Task: estimate the r²SCAN result for NbRh2Fe (P4/mmm).
Answer: lowest Γ-point phonon frequency excluding acoustic modes (imaginary reported as negative) 118.8 cm⁻¹

Q: What does HSE06 give for YAuPb (P63/mmc)?
A: The lowest Γ-point phonon frequency excluding acoustic modes (imaginary reported as negative) is -102.1 cm⁻¹.